Relaxed structures from a DFT study of an O vacancy near the interface of SiO2 on Si0.5Ge0.5(001) strained to Si

They can include metastable forms and reference structures, such as a clean host or a free molecule. Learned potentials proposed many of the starting structures, and made any amorphous part.

A reaction's end (Ge44H7O68Si89, charge +1), relaxed in HSE06:
208
Lattice="10.8886 0 0 0 10.8886 0 0.5626 0.159 30.5215" pbc="T T T"
O 2.877 8.144 0.156
O 8.382 2.66 0.276
Si 4.403 4.15 0.63
Si 1.705 7.071 0.601
Si 3.944 9.306 0.641
Si 1.325 1.217 0.713
Si 7.287 1.533 0.771
Si 7.516 7.337 0.781
Si 9.15 9.096 0.755
Si 9.451 3.773 0.856
Si 2.815 5.392 1.883
Ge 5.719 2.79 2.049
Si 8.318 5.483 2.015
Ge 0.147 8.219 1.972
Ge 5.633 8.217 1.954
Si 2.807 10.853 2.016
Si 8.285 10.811 2.123
Ge 0.122 2.623 2.18
Ge 4.217 6.757 3.319
Ge 4.218 1.376 3.359
Si 1.548 4.074 3.401
Ge 9.721 6.782 3.438
Si 1.496 9.534 3.445
Si 7.023 4.146 3.479
Si 6.889 9.543 3.491
Ge 9.63 1.255 3.561
Si 2.897 2.755 4.793
Ge 5.563 5.422 4.84
Si 2.886 8.164 4.752
Si 8.315 8.184 4.798
Si 8.329 2.755 4.855
Ge 0.182 5.384 4.854
Ge 0.15 10.797 4.935
Ge 5.536 10.89 4.87
Ge 1.558 1.372 6.227
Ge 6.972 1.382 6.247
Si 4.201 4.072 6.242
Ge 1.58 6.803 6.219
Ge 6.985 6.814 6.225
Si 4.163 9.502 6.222
Si 9.671 4.057 6.258
Si 9.616 9.475 6.278
Si 2.879 5.41 7.645
Si 8.311 5.397 7.62
Ge 0.159 8.159 7.64
Ge 5.587 8.206 7.632
Si 2.848 10.841 7.629
Si 8.296 10.855 7.645
Ge 0.168 2.735 7.664
Ge 5.595 2.761 7.656
Ge 4.191 1.345 9.016
Ge 9.659 6.758 9.031
Si 1.52 9.517 9.046
Ge 9.642 1.341 9.062
Si 1.558 4.072 9.055
Si 6.995 4.085 9.055
Ge 4.213 6.801 9.057
Si 6.959 9.539 9.054
Si 2.897 2.736 10.442
Si 2.863 8.199 10.449
Si 8.311 8.163 10.392
Si 8.313 2.748 10.466
Ge 5.614 5.41 10.464
Ge 11.046 5.377 10.453
Ge 11.032 10.833 10.47
Ge 5.563 10.879 10.451
Ge 1.572 1.346 11.846
Si 9.604 9.476 11.813
Ge 6.927 1.395 11.873
Si 4.231 4.065 11.857
Si 9.671 4.06 11.873
Ge 1.55 6.776 11.85
Ge 7.019 6.803 11.862
Si 4.176 9.557 11.856
Ge 11.067 2.71 13.248
Si 2.92 5.396 13.249
Ge 10.969 8.122 13.21
Ge 5.602 8.233 13.197
Si 8.23 10.796 13.172
Si 8.36 5.411 13.276
Si 2.872 10.874 13.313
Ge 5.568 2.793 13.365
Ge 9.618 1.236 14.504
Si 1.583 4.066 14.634
Ge 4.265 6.84 14.63
Si 1.469 9.449 14.561
Si 7.051 4.124 14.725
Si 6.926 9.53 14.666
Ge 4.202 1.363 14.805
Ge 9.652 6.778 14.752
Si 10.96 10.735 15.871
Si 8.397 2.65 15.968
Si 2.811 8.173 15.972
Ge 11.134 5.38 16.078
Ge 5.932 5.756 16.108
Si 8.287 8.245 16.072
Si 2.978 2.912 16.183
Ge 5.632 10.864 16.181
O 1.091 0.907 16.599
Si 4.16 4.685 17.062
Si 10.091 3.616 17.25
Si 7.335 1.148 17.408
Si 1.818 6.59 17.382
Si 3.985 9.599 17.369
Si 9.464 9.755 17.363
Si 0.816 2.019 17.747
O 2.321 2.665 17.711
Ge 6.978 7.226 17.801
O 3.098 5.629 17.851
O 8.433 10.926 17.912
H 3.07 10.556 18.046
H 5.234 3.94 18.404
H 9.646 4.028 18.592
O 6.805 2 18.719
O 1.131 7.176 18.727
O 10.028 8.939 18.666
Si 5.337 8.562 18.909
O 11.233 1.243 19.077
Si 6.357 3.409 19.338
O 7.533 4.505 19.402
O 9.617 6.422 19.492
Si 10.666 7.671 19.454
Si 8.036 6.056 19.674
O 5.952 9.852 19.728
O 4.773 7.53 20.053
Si 10.891 1.267 20.656
O 5.601 3.254 20.72
O 11.084 8.173 20.924
O 9.297 1.177 20.982
O 4.662 0.833 21.193
O 0.574 2.659 21.207
O 7.747 6.333 21.247
Si 5.632 10.434 21.212
O 0.684 10.82 21.277
O 3.146 2.922 21.556
Si 4.635 2.37 21.686
Si 4.565 7.698 21.661
O 1.571 5 21.917
Si 10.931 9.462 21.891
O 7.021 10.908 21.851
O 3.049 7.274 21.997
O 4.89 9.246 22.031
Si 8.583 0.241 22.113
Si 1.693 3.38 22.11
O 9.338 9.7 22.093
O 5.551 6.742 22.496
Si 7.03 6.135 22.698
Si 2.329 6.095 22.838
O 6.972 4.567 23.108
O 5.245 2.541 23.165
O 0.766 9.187 23.292
O 8.758 0.924 23.552
O 1.411 2.888 23.612
O 3.47 5.255 23.615
O 1.355 6.73 23.944
O 7.75 6.953 23.884
Si 6.205 3.494 24.061
H 1.864 3.288 24.359
Si 0.673 8.093 24.474
O 10.037 7.761 24.791
O 7.207 2.544 24.886
Si 8.102 1.201 24.996
O 5.318 4.312 25.132
Si 3.919 5.106 25.151
Si 8.606 7.222 25.235
O 7.199 10.806 25.435
O 2.735 4.212 25.811
O 4.08 6.553 25.827
O 1.385 8.663 25.78
O 9.325 1.466 26.011
O 8.751 5.821 26.042
O 7.96 8.37 26.18
O 5.447 8.825 26.209
Si 6.885 9.557 26.43
H 2.862 10.617 26.408
O 0.782 2.672 26.676
Si 4.563 7.653 26.916
Si 2.169 9.446 26.955
Si 10.172 2.231 27.147
Si 2.053 3.558 27.125
O 9.389 3.612 27.499
Si 9.003 5.191 27.513
O 3.264 8.384 27.547
O 3.162 2.629 27.832
O 5.335 4.16 27.922
O 6.912 10.175 27.931
O 5.435 6.837 28.018
O 1.644 4.76 28.108
O 1.113 9.943 28.076
O 10.219 6.03 28.206
O 5.407 1.463 28.278
O 7.636 5.366 28.349
O 10.354 1.161 28.355
Si 4.603 2.839 28.526
Si 6.051 5.457 28.603
Si 6.174 0.236 29.014
Si 0.608 5.526 29.074
Si 11.028 10.756 29.078
O 9.926 9.736 29.701
O 1.436 6.707 29.8
O 5.116 10.221 29.845
H 7.782 7.256 29.875
O 7.267 0.909 29.987
O 4.431 3.158 30.105
O 10.921 4.476 30.143
H 2.501 2.256 30.245
O 5.772 5.393 30.205
O 0.946 0.342 30.389

A reaction's end (Ge44H7O68Si89, charge +1), relaxed in HSE06:
208
Lattice="10.8886 0 0 0 10.8886 0 0.5626 0.159 30.5215" pbc="T T T"
O 2.876 8.14 0.154
O 8.382 2.655 0.276
Si 4.4 4.15 0.624
Si 1.704 7.068 0.601
Si 3.943 9.302 0.644
Si 1.326 1.214 0.711
Si 7.285 1.528 0.769
Si 7.519 7.335 0.787
Si 9.151 9.095 0.759
Si 9.448 3.771 0.855
Si 2.817 5.39 1.885
Ge 5.717 2.788 2.045
Si 8.32 5.48 2.022
Ge 0.148 8.216 1.976
Ge 5.634 8.215 1.959
Si 2.804 10.847 2.019
Si 8.285 10.809 2.125
Ge 0.125 2.623 2.177
Ge 4.219 6.753 3.323
Ge 4.219 1.372 3.361
Si 1.552 4.07 3.405
Ge 9.725 6.778 3.444
Si 7.022 4.14 3.482
Si 1.498 9.528 3.452
Si 6.893 9.54 3.496
Ge 9.634 1.254 3.561
Si 2.903 2.752 4.801
Ge 5.567 5.419 4.846
Si 2.891 8.159 4.76
Si 8.32 8.182 4.806
Si 8.333 2.751 4.859
Ge 0.189 5.381 4.861
Ge 0.153 10.796 4.94
Ge 5.54 10.888 4.875
Ge 1.564 1.367 6.234
Ge 1.588 6.796 6.231
Ge 6.991 6.809 6.232
Si 4.169 9.498 6.229
Ge 6.979 1.378 6.254
Si 4.209 4.068 6.254
Si 9.677 4.053 6.263
Si 9.623 9.472 6.288
Si 8.319 5.394 7.627
Ge 0.168 8.157 7.65
Ge 5.594 8.202 7.641
Si 2.856 10.838 7.637
Ge 0.175 2.732 7.673
Ge 5.608 2.758 7.669
Si 2.888 5.404 7.661
Si 8.303 10.853 7.658
Ge 4.2 1.342 9.024
Ge 9.669 6.752 9.039
Ge 9.651 1.339 9.076
Si 1.566 4.063 9.069
Si 7.012 4.082 9.07
Ge 4.226 6.798 9.073
Si 1.532 9.513 9.058
Si 6.965 9.534 9.066
Si 8.322 8.157 10.4
Si 2.908 2.725 10.458
Si 8.336 2.752 10.49
Ge 5.628 5.402 10.479
Ge 11.057 5.374 10.464
Si 2.875 8.198 10.466
Ge 11.045 10.831 10.482
Ge 5.567 10.876 10.463
Si 9.619 9.469 11.82
Ge 1.587 1.333 11.87
Ge 6.933 1.398 11.878
Si 4.238 4.06 11.872
Si 9.702 4.059 11.908
Ge 1.563 6.768 11.863
Ge 7.037 6.797 11.873
Si 4.183 9.558 11.877
Ge 10.986 8.117 13.222
Ge 5.605 8.217 13.199
Si 8.247 10.8 13.164
Ge 11.124 2.724 13.288
Si 2.934 5.395 13.269
Si 8.383 5.416 13.301
Ge 5.574 2.784 13.378
Si 2.873 10.861 13.354
Ge 9.647 1.232 14.492
Ge 4.285 6.831 14.638
Si 1.474 9.415 14.61
Si 6.939 9.524 14.642
Si 1.657 4.056 14.705
Si 7.052 4.134 14.728
Ge 4.188 1.381 14.833
Ge 9.688 6.777 14.786
Si 8.387 2.632 15.935
Si 10.947 10.724 15.888
Si 2.825 8.117 16.013
Ge 0.301 5.385 16.125
Ge 5.838 5.678 16.119
Si 8.3 8.266 16.064
Ge 5.624 10.839 16.142
Si 3.083 2.96 16.298
O 1.091 0.88 16.618
Si 10.099 3.586 17.202
Si 7.27 1.167 17.365
Si 3.975 9.606 17.361
Si 9.421 9.799 17.383
Si 4.355 4.525 17.462
Si 1.923 6.506 17.476
Ge 6.904 7.25 17.706
Si 0.811 1.996 17.75
O 2.304 2.644 17.764
O 8.38 10.972 17.939
O 3.172 5.567 18.024
H 3.062 10.579 18.019
O 6.617 2.131 18.558
H 9.674 3.959 18.594
O 1.132 7.154 18.748
O 10.022 8.961 18.663
Si 5.332 8.588 18.897
Si 5.921 3.513 19.049
H 8.239 3.965 18.981
O 11.181 1.25 19.08
O 7.46 4.489 19.291
Si 10.665 7.686 19.433
O 9.573 6.451 19.462
Si 7.974 6.197 19.614
O 5.978 9.863 19.719
O 4.8 7.546 20.053
O 5.391 3.381 20.549
Si 10.833 1.28 20.655
O 11.056 8.177 20.916
O 9.235 1.18 20.968
O 4.665 0.895 21.075
O 0.484 2.685 21.208
O 7.659 6.321 21.187
Si 5.601 10.476 21.177
O 0.63 10.837 21.28
Si 4.574 2.423 21.591
O 3.049 2.877 21.585
Si 4.543 7.745 21.65
O 1.539 5.018 21.897
Si 10.884 9.468 21.877
O 6.969 10.924 21.879
O 3.034 7.281 21.965
O 4.807 9.313 21.985
Si 8.539 0.236 22.105
Si 1.611 3.397 22.114
O 9.285 9.69 22.053
O 5.545 6.839 22.527
Si 7.003 6.175 22.684
Si 2.312 6.109 22.813
O 5.262 2.583 23.034
O 6.94 4.609 23.081
O 0.716 9.203 23.279
O 8.761 0.894 23.548
O 1.292 2.947 23.621
O 3.45 5.264 23.587
O 7.796 6.967 23.838
O 1.35 6.755 23.923
Si 6.183 3.5 24
H 1.766 3.329 24.365
Si 0.67 8.113 24.466
O 7.183 2.54 24.811
O 10.049 7.768 24.829
Si 8.082 1.203 24.976
O 5.276 4.271 25.088
Si 3.896 5.099 25.125
Si 8.605 7.229 25.224
O 7.172 10.818 25.43
O 1.412 8.704 25.745
O 2.703 4.222 25.792
O 4.089 6.539 25.808
O 9.293 1.489 25.998
O 8.73 5.826 26.032
O 7.936 8.376 26.151
O 5.427 8.827 26.201
Si 6.864 9.563 26.42
H 2.89 10.627 26.45
O 0.771 2.67 26.672
Si 4.554 7.642 26.904
Si 2.175 9.451 26.957
Si 10.157 2.233 27.137
Si 2.042 3.56 27.115
O 9.382 3.619 27.492
Si 8.998 5.198 27.505
O 3.249 8.36 27.537
O 3.165 2.637 27.809
O 5.344 4.157 27.908
O 6.899 10.172 27.923
O 5.43 6.833 28.005
O 1.638 4.757 28.105
O 1.1 9.934 28.066
O 10.221 6.035 28.189
O 10.338 1.151 28.335
O 5.401 1.461 28.275
O 7.636 5.375 28.346
Si 4.602 2.841 28.515
Si 6.05 5.457 28.596
Si 6.169 0.234 29.013
Si 0.602 5.528 29.069
Si 11.02 10.755 29.069
O 9.924 9.736 29.702
O 1.433 6.704 29.799
O 5.113 10.219 29.846
H 7.786 7.252 29.881
O 7.266 0.907 29.981
O 4.426 3.166 30.091
O 10.904 4.48 30.134
O 5.768 5.393 30.196
H 2.515 2.252 30.251
O 0.946 0.353 30.369
